Crystal	Symmetry	System	Method	Remark	Result	experiment
tetragonal InP (100)	P4<sub>2</sub>/mnm	17.9 Å thick film	r2SCAN+D3(BJ)-ATM	-	surface formation energy 0.56 J m-2	InP (F-43m): surface energy = 0.86 J/m² ((110) face, fracture surface energy)
tetragonal BaPdGeSi2	I4mm, No. 107	(100) surface, 8.8 Å thin film	DFT (PBEsol)	-	work function φ 3.70 eV	-
Cd3Hg2S4Se	I-4m2	-	Stillinger-Weber (force field)	without LO-TO splitting	highest Γ-point phonon frequency 378 cm^-1	-
monoclinic LaBS<sub>3</sub> (100)	P2<sub>1</sub>/m	15.1 Å thick film	LAK	-	ionization energy 5.93 eV	-
monoclinic ordered Mg<sub>0.25</sub>Cd<sub>0.25</sub>Zn<sub>0.5</sub>O	P2/m	-	DSH	-	theoretical largest eigenvalue gap in the neighborhood of the Fermi level 3.256 eV; theoretical energy gap between occupied and unoccupied states 3.256 eV	-
monoclinic Ni<sub>3</sub>Al<sub>2</sub>AgCu<sub>9</sub>	Cm	-	DFT (r2SCAN)	-	formation energy -0.01 eV per atom	-
orthorhombic HfAs (001)	Cmcm	10.9 Å thick film	PET-MAD-S 1.6 (machine-learned potential)	-	surface formation energy 2.02 J m-2	-
orthorhombic Y<sub>2</sub>PdCuAl<sub>4</sub> (010)	Amm2	10.6 Å thick film	AM05	doubtful: it includes the strain energy of another functional's geometry	surface formation energy 1.70 J m-2	-
monoclinic ordered In<sub>0.1</sub>Ga<sub>0.7</sub>Al<sub>0.2</sub>As<sub>0.2</sub>Sb<sub>0.8</sub>	Pm	-	DFT (PBEsol)	-	theoretical band-gap energy 0.00 eV	-
monoclinic KLaSiSe<sub>4</sub>	P2<sub>1</sub>	neutral potassium vacancy defect (VK), vs. pure elements, 28 atoms/cell	r2SCAN+D4	-	formation enthalpy 4.00 eV	-
V2Ir3Al	P4/mmm	-	HSEsol+SOC	-	electronic DOS in a window of about ±0.2 eV centered on the Fermi energy 0.592 states/eV per atom	-
CaMn<sub>2</sub>NP	-	(100) film, approximately 7 Å thick, indexed in the ordered unit cell, with Zn on the outermost Mn sites	hybrid DFT (HSE06)	doubtful	work function φ 4.01 eV	-
SnGe9	Imm2	neutral Ge vacancy (site 5 of 5), 30-atom cell, Ge-rich	hybrid DFT (HSE06)	doubtful: it includes the strain energy of another functional's geometry	formation enthalpy 3.21 eV	-
orthorhombic HfCoSi	Pnma	bismuth incorporated on the cobalt sublattice (BiCo), site fraction 1/8	DFT (LDA)	doubtful: it includes the strain energy of another functional's geometry	substitutional energy 4.42 eV	-
orthorhombic Ca<sub>2</sub>MgWN<sub>4</sub> (110)	Pmn2<sub>1</sub>	9.5 Å thick film	SCAN	-	ionization energy 3.69 eV	-
monoclinic Ba<sub>6</sub>SSe<sub>3</sub>Te<sub>2</sub>	C2/m	neutral barium vacancy defect (VBa) (next to 2 S, 3 Se and 1 Te), vs. pure elements, 36 atoms/cell	MACE-MPA-0 (machine-learned potential)	-	formation enthalpy 4.11 eV	-
V2Mo	-	(110) film, about 11 Å thick	rev-vdW-DF2	-	electronic DOS in a window of about ±0.2 eV centered on the Fermi energy 1.063 states/eV per atom	-
monoclinic Mg<sub>3</sub>SeTe<sub>2</sub> (010)	Cc	13.3 Å thick film	mTASK	-	conduction band minimum below the vacuum level 1.49 eV	-
monoclinic InAl<sub>2</sub>NAs<sub>2</sub> (010)	Cm	5.6 Å thick film	MS-PBEl	-	ionization energy 5.04 eV	-
orthorhombic ordered TaW<sub>0.5</sub>Mo<sub>0.5</sub>S<sub>4</sub>	Imm2	phosphorus incorporated on the sulfur sublattice (PS) (site 3 of 4), site fraction 1/16	rVV10	-	substitutional energy 2.11 eV	-
Zn4Se2STe	I-42m	-	SevenNet-l3i5 (machine-learned potential)	-	V/N 24.1 A^3/atom	-
trigonal PdAuIn<sub>2</sub> (10-10)	P-3m1	7.3 Å thick film	hybrid DFT (HSE06)	-	electronic DOS in a window of about ±0.2 eV centered on the Fermi energy 0.392 states/eV per atom	-
orthorhombic BiSb<sub>3</sub>Te<sub>6</sub> (100)	Imm2	6.5 Å thick film	hybrid DFT (HSE06)	doubtful	electronic DOS in a window of about ±0.2 eV centered on the Fermi energy 0.312 states/eV per atom	-
hexagonal IrRhZn<sub>4</sub>Si<sub>2</sub> (11-20)	P-6m2	6.0 Å thick film	r2SCAN+SOC	doubtful: the cell's symmetry or starting geometry may have kept it from a lower structure	work function φ 4.79 eV	-